Computed values

ZnGa2SiAs2P2 in Fmm2
functional: SCAN+rVV10
formation energy referenced to the I-42m phases of ZnGa$_{2}$SiAs$_{4}$ and ZnGa$_{2}$SiP$_{4}$: 8.533 meV/atom